First-principles data

monoclinic Y$_6$AuSe$_5$ [C2/m, monoclinic], (010) surface, 6.1 Å thick layer by DFT-HSE06 (remark: doubtful: it includes the strain energy of another functional's geometry) => surface energy per unit area 0.93 J m⁻²